{"formula": "BK3P2", "sg": "Immm, no. 71", "case": "gap: HSE06", "xc": "the Bethe-Salpeter equation (on r²SCAN's bands, from HSE06's gap)", "optical gap (first bright exciton, based on the HSE06 fundamental gap) [eV]": 2.26}
{"formula": "MgGe(BO3)2", "sg": "R-3", "case": "gap: HSE06", "xc": "the Bethe-Salpeter equation (on r²SCAN's bands, from HSE06's gap)", "optical gap (first bright exciton, based on the HSE06 fundamental gap) [eV]": 5.78}
{"formula": "vacancy-ordered double perovskite Cl6Cs2Hf", "case": "gap: HSE06", "xc": "the Bethe-Salpeter equation (on r²SCAN's bands, from HSE06's gap)", "optical gap (first bright exciton, based on the HSE06 fundamental gap) [eV]": 3.97}
{"formula": "Cs2I6Ti", "sg": "Fm-3m, no. 225", "case": "gap: HSE06", "xc": "the Bethe-Salpeter equation (on r²SCAN's bands, from HSE06's gap)", "optical gap (first bright exciton, based on the HSE06 fundamental gap) [eV]": 1.43}